Computed values

formula & system & functional & remark & (+3/+1) charge transition level above the VBM of GaAs [eV] & E$_{c}$ − E(+3/+1), GaAs [eV] & +3/+1 CTL referenced to the VBM of amorphous Al$_{2}$O$_{3}$ [eV] & depth of the (+3/+1) defect level below the conduction band edge of amorphous Al$_{2}$O$_{3}$ [eV] \\
\hline
an As vacancy near the interface of Al2O3 on Ga-terminated GaAs(001) & 4.7 Å into the GaAs from interface 1, the upper cation-terminated (001) face of GaAs against Al2O3, at a site bonded to 4 Ga & HSE06 & one site in one model; one charge is only metastable; a nearby site is lower; a lower state of another sort isn't counted; this method missed its lab check & -0.10 & 1.35 & 2.64 & 2.79 \\